Computed values

CCSD(T)//PBE0-D3(BJ) gives the gas-phase reaction SiEt4 + NH3 → SiEt3(NH2) + C2H6 a reaction enthalpy at 298 K of -58.3 kJ/mol.

PBE0-D3(BJ) predicts that the gas-phase reaction TaH5 + H2O → TaH4(OH) + H2 (remark: not checked against measurements) has a reaction enthalpy at 298 K of -190.7 kJ/mol and a molar reaction entropy Δ_rS_m at 298 K and 1 bar of -27 J/(mol K).

PBE0-D3(BJ) gives the gas-phase reaction Ta(CH3)3Cl2 → Ta(CH3)Cl2 + C2H6 (remark: not checked against measurements; a ground state's spin is unsure) a reaction enthalpy at 298 K of 168.2 kJ/mol and a ΔrS at 298 K, 1 bar of 161 J/(mol K).

rev-vdW-DF2//PBE0-D3(BJ) predicts that the gas-phase reaction CH3NC(CH3)NCH2 → CH3NCCH2 + CH2NH (remark: not checked against measurements) has a reaction enthalpy at 298 K of 122.0 kJ/mol.

ωB97M(2)//PBE0-D3(BJ) gives the gas-phase reaction Sn(tBu)(NMe2)3 + H2O → Sn(NMe2)3(OH) + isobutane (remark: not checked against measurements) a reaction enthalpy at 298 K of -52.3 kJ/mol.

ωB97M-V//PBE0-D3(BJ) predicts that the gas-phase reaction Zr(iPr)(OMe)3 → ZrH(OMe)3 + propene (remark: not checked against measurements) has a reaction enthalpy at 298 K of 97.2 kJ/mol, a ΔG (298 K, 1 bar) of 50 kJ/mol, a ΔG (500 K, 1 bar) of 16 kJ/mol and a ΔG (700 K, 1 bar) of -19 kJ/mol.

ωB97M-V//PBE0-D3(BJ) predicts that the gas-phase reaction Cu(hfac)2 → Cu(hfac)(CF3) + CF3C(O)CHCO (hfac: hexafluoroacetylacetonate) (remark: not checked against measurements) has a reaction enthalpy at 298 K of 243.1 kJ/mol.

PBE0-D3(BJ) gives the gas-phase reaction Zr(N(CH3)2)4 → Zr(CH3NCH2)(N(CH3)2)2 + HN(CH3)2 (remark: not checked against measurements) a reaction enthalpy at 298 K of 226.1 kJ/mol and a ΔrS at 298 K, 1 bar of 156 J/(mol K).

rev-vdW-DF2//PBE0-D3(BJ) gives the gas-phase reaction ZrCp2Cl2 → ZrCp2Cl + Cl (remark: not checked against measurements) a reaction enthalpy at 298 K of 428.7 kJ/mol.

PBE0-D3(BJ)//ωB97X-D3(BJ) gives the oxidative addition reaction Pt(CH3)2(CO) + HCl → PtH(CH3)2Cl(CO) in the gas phase (remark: the same calculation in ωB97M-V missed its lab check on transition metals' reaction enthalpies; a species has a lower, rearranged form) an enthalpy of reaction at 298 K of -42.3 kJ/mol.

ωB97M(2)//PBE0-D3(BJ) gives the gas-phase reaction AlHI2 → AlHI + I (remark: not checked against measurements) a reaction enthalpy at 298 K of 340.0 kJ/mol.

ωB97M(2)//PBE0-D3(BJ) gives the gas-phase reaction NiCl2 + NH3 → NiCl(NH2) + HCl (remark: not checked against measurements) a reaction enthalpy at 298 K of 75.7 kJ/mol.

optB88-vdW//PBE0-D3(BJ) predicts that the gas-phase reaction Al(CH3CH(CH2)CH3)Br2 → AlBr2 + CH3CH(CH2)CH3 (remark: not checked against measurements) has a reaction enthalpy at 298 K of 302.6 kJ/mol.

PW6B95-D3(BJ)//ωB97X-D3(BJ) gives the gas-phase reaction HfCpCl3 + SiH(NH2)3 → HfHCpCl2 + SiCl(NH2)3 (second reactant: a molecular model of a hydride on nitride; surface modeled: silicon nitride) (remark: not checked against measurements) an enthalpy of reaction at 298 K of 76.7 kJ/mol.

PBE0-D3(BJ)//ωB97X-D3(BJ) gives the gas-phase abstraction MoBr4 + H → MoBr3 + HBr (remark: the same calculation in ωB97M-V missed its lab check on transition metals' reaction enthalpies) an enthalpy of reaction at 298 K of -75.5 kJ/mol.

RPBE//PBE0-D3(BJ) predicts that the gas-phase reaction Al(CH3)Cl2 → AlCl2 + CH3 (remark: not checked against measurements) has a reaction enthalpy at 298 K of 308.5 kJ/mol.